{"formula": "non-crystalline Si3N4 with 4.3 surface NH2 and 4.3 surface NH per square nanometer", "case": "butyl(dimethylamino)dimethylsilane adsorbed, 2.33 nm² cell", "xc": "ωB97M-V//r2SCAN+rVV10", "remark": "not checked against measurements; one patch of a glass that a learned potential made; the slab has a lower form", "adsorption energy for molecular (undissociated) adsorption, negative if favourable [eV]": -0.97}
{"formula": "Mo(110) (clean surface)", "case": "HfCl4 adsorbed on a full inhibitor layer of aniline (bound by aniline → C6H6N* + ½ H2; 2.6 per nm²), less one molecule per cell,, 1.54 nm² cell", "xc": "rev-vdW-DF2//r2SCAN+rVV10", "remark": "not checked against measurements", "adsorption energy for molecular (undissociated) adsorption, negative if favourable [eV]": -2.52}
{"formula": "wurtzite CoO(0001) with 5.7 bridging OH per nm² (a model of cobalt's native oxide)", "case": "(dimethylamino)trimethylsilane adsorbed, 1.40 nm² cell", "xc": "HSE06-D3(BJ)//r2SCAN+rVV10", "remark": "not checked against measurements", "adsorption energy for molecular (undissociated) adsorption, negative if favourable [eV]": -0.79}
{"formula": "W(110) (clean surface)", "case": "tetrakis(ethylmethylamido)hafnium adsorbed, 1.13 nm² cell", "xc": "optB88-vdW//r2SCAN+rVV10", "remark": "not checked against measurements; crowded by its periodic images", "adsorption energy for molecular (undissociated) adsorption, negative if favourable [eV]": -3.20}
{"formula": "amorphous Ta2O5 with 4.7 OH per nm²", "case": "HfCl4 adsorbed, 1.27 nm² cell", "xc": "ωB97M-V//r2SCAN+rVV10", "remark": "not checked against measurements; one patch of a glass that a learned potential made; the slab has a lower form", "adsorption energy for molecular (undissociated) adsorption, negative if favourable [eV]": -2.36}
{"formula": "methylated amorphous SiO2 with 2.8 Si-CH3/nm² and 1.4 OH/nm² (model of SiOCH)", "case": "butanoic acid adsorbed, 1.45 nm² cell", "xc": "r2SCAN+rVV10", "remark": "not checked against measurements; one patch of a glass that a learned potential made; the slab may have a lower form", "adsorption energy for molecular (undissociated) adsorption, negative if favourable [eV]": -0.97}
{"formula": "amorphous Al2O3 surface with an OH density of 7.2 nm⁻²", "case": "MoCl5 adsorbed on a full inhibitor layer of aniline (bound by aniline + OH* → C6H6N* + H2O; 4.5 per nm²), less one molecule per cell,, 1.11 nm² cell", "xc": "rev-vdW-DF2//r2SCAN+rVV10", "remark": "not checked against measurements; one patch of a glass that a learned potential made; the adsorbed precursor has a lower state, perhaps behind a barrier; the slab has a lower form", "adsorption energy for molecular (undissociated) adsorption, negative if favourable [eV]": -0.62}
{"formula": "amorphous TiO2 with 4.1 OH per nm²", "case": "HfCl4 adsorbed on a full inhibitor layer of acetylacetone (enol) (bound by Hacac + OH* → C5H7O2* + H2O; 2.0 per nm²), less one molecule per cell,, 1.46 nm² cell", "xc": "optB88-vdW//r2SCAN+rVV10", "remark": "not checked against measurements; a better pose may have been missed; one patch of a glass that a learned potential made", "adsorption energy for molecular (undissociated) adsorption, negative if favourable [eV]": -1.64}
{"formula": "Ru(0001) (clean surface)", "case": "MoCl5 adsorbed on a full inhibitor layer of bis(dimethylamino)dimethylsilane (bound by SiMe2(NMe2)2 → SiC6H17N2* + ½ H2; 1.9 per nm²), less one molecule per cell,, 1.57 nm² cell", "xc": "rev-vdW-DF2//r2SCAN+rVV10", "remark": "not checked against measurements", "adsorption energy for molecular (undissociated) adsorption, negative if favourable [eV]": -5.36}
{"formula": "bare TiN(100)", "case": "bis(cyclopentadienyl)dihydridomolybdenum adsorbed on a full inhibitor layer of butanethiol (bound by BuSH → C4H9S* + ½ H2; 5.6 per nm²), less one molecule per cell,, 1.78 nm² cell", "xc": "r2SCAN+rVV10", "remark": "not checked against measurements; the reference layer relaxed to a lower form", "adsorption energy for molecular (undissociated) adsorption, negative if favourable [eV]": -0.50}
{"formula": "disordered RuO2 layer on Ru(0001), with 3.8 OH per nm² (a model of ruthenium's native oxide)", "case": "(dimethylamino)trimethylsilane adsorbed, 1.57 nm² cell", "xc": "RPBE//r2SCAN+rVV10", "remark": "not checked against measurements; includes a change of the surface's moments; includes a rearrangement of the surface; its electronic state is in doubt; one patch of a glass that a learned potential made", "adsorption energy for molecular (undissociated) adsorption, negative if favourable [eV]": 0.26}
{"formula": "Cu(111) (clean surface)", "case": "(cyclopentadienyl)tris(dimethylamido)hafnium adsorbed on a full inhibitor layer of 3-hexyne (bound by hexyne → C6H9* + ½ H2; 2.7 per nm²), 1.48 nm² cell", "xc": "rev-vdW-DF2//r2SCAN+rVV10", "remark": "not checked against measurements; the inhibitors move aside, over an unknown barrier", "adsorption energy for molecular (undissociated) adsorption, negative if favourable [eV]": -0.72}
{"formula": "amorphous HfO2 with 6.7 OH per nm²", "case": "bis(cyclopentadienyl)dimethylhafnium adsorbed on a full inhibitor layer of acetic acid (bound by AcOH + OH* → C2H3O2* + H2O; 6.7 per nm²), less one molecule per cell,, 1.19 nm² cell", "xc": "optB88-vdW//r2SCAN+rVV10", "remark": "not checked against measurements; one patch of a glass that a learned potential made", "adsorption energy for molecular (undissociated) adsorption, negative if favourable [eV]": -0.92}
{"formula": "Co(0001) (clean surface)", "case": "bis(ethylcyclopentadienyl)ruthenium adsorbed on a full inhibitor layer of (dimethylamino)trimethylsilane (bound by SiMe3(NMe2) → SiC5H14N* + ½ H2; 2.0 per nm²), 1.47 nm² cell", "xc": "rev-vdW-DF2//r2SCAN+rVV10", "remark": "not checked against measurements", "adsorption energy for molecular (undissociated) adsorption, negative if favourable [eV]": -0.79}
{"formula": "amorphous MoO3 with an OH density of 4.1 nm⁻², as a model of native Mo oxide", "case": "MoO2Cl2 adsorbed, 1.46 nm² cell", "xc": "optB88-vdW//r2SCAN+rVV10", "remark": "not checked against measurements; one patch of a glass that a learned potential made", "adsorption energy for molecular (undissociated) adsorption, negative if favourable [eV]": -0.94}
{"formula": "bare WC(0001), ending in W", "case": "bis(ethylcyclopentadienyl)ruthenium adsorbed on a full inhibitor layer of aniline (bound by aniline → C6H6N* + ½ H2; 3.4 per nm²), less one molecule per cell,, 0.88 nm² cell", "xc": "optB88-vdW//r2SCAN+rVV10", "remark": "not checked against measurements; crowded by its periodic images", "adsorption energy for molecular (undissociated) adsorption, negative if favourable [eV]": -1.54}
{"formula": "Si(100)-(2×1), with one Cl on each dimer atom", "case": "PCl3 adsorbed, 1.18 nm² cell", "xc": "ωB97M-V//r2SCAN+rVV10", "remark": "not checked against measurements", "adsorption energy for molecular (undissociated) adsorption, negative if favourable [eV]": -0.34}
{"formula": "Cl-terminated Si0.5Ge0.5(100)-(2×1) (one Cl per dimer atom)", "case": "BCl3 adsorbed, 1.22 nm² cell", "xc": "ωB97M-V//r2SCAN+rVV10", "remark": "not checked against measurements; one random arrangement of the alloy", "adsorption energy for molecular (undissociated) adsorption, negative if favourable [eV]": -0.29}
{"formula": "p(2×2) asymmetric-dimer structure of clean Ge(100)", "case": "methylsilane adsorbed, 1.28 nm² cell", "xc": "optB88-vdW//r2SCAN+rVV10", "remark": "not checked against measurements", "adsorption energy for molecular (undissociated) adsorption, negative if favourable [eV]": -0.48}